Within hybrid DFT (HSE06), an yttrium dopant on a zirconium site (Y_Zr) in HfZrO4 (space group Pc) (polar orthorhombic phase, Hf and Zr in alternate (001) planes, charge 0, spin 1/2, about C1 symmetry, nucleus: Hf with 7 O at 2.03 to 2.28 Å, 4.53 Å from the atom with the most spin) (remark: a lower, rearranged state exists; the isotropic part lacks core polarization) is found to have an isotropic hyperfine coupling constant of ¹⁷⁷Hf of 1.64 MHz and a ¹⁷⁷Hf anisotropic hyperfine parameter b (A∥ = a + 2b) of 1.99 MHz.
Within r2SCAN on HSE06 geometries, the zirconium-titanium pair (Zr_Hf–Ti_Hf) in monoclinic HfO2 (charge -1, spin 1/2, about C1 symmetry, nucleus: Hf with 7 O at 2.07 to 2.26 Å, 3.41 Å from the atom with the most spin) (remark: hardly checked against measurements for such a metal; the isotropic part lacks core polarization) is found to have an isotropic hyperfine coupling constant of ¹⁷⁷Hf of 5.89 MHz and a ¹⁷⁷Hf anisotropic hyperfine parameter b (A∥ = a + 2b) of -0.16 MHz.